First-principles data

RPBE run on grain boundary diffusion of Ti along the Σ5 (210)[001] symmetric tilt grain boundary in fcc Rh (remark: the same calculation in r2SCAN missed its lab check) finished: Ea along [001], with any defect formation energy included = 1.83 eV, Ea along [12̄0], with any defect formation energy included = 2.07 eV, minimum activation energy over directions, referenced to bulk diffusion = -1.63 eV, ΔQ + E_seg for the direction of lowest activation energy, with ΔQ = Qgb − Q_bulk = -1.69 eV